Within PBEsol, Li5PS in P4/mmm is found to have a static dielectric constant of 14.6.

MgRb2I3Cl in #71 was studied in PBEsol, where its static dielectric constant equals 10.7.

BaSiN2 in I-42d (+2.4% biaxial strain in the (110) plane, other dimensions held) was studied in SOGGA11, where its static dielectric constant equals 50.1.

TiYNO2 in #24 was studied in r²SCAN, where its static dielectric constant equals 124.4.